| compound | theory | shear modulus [GPa] | Young's modulus [GPa] |
|---|---|---|---|
| AlHf3C2 MAX phase | r²SCAN | 131 | 311 |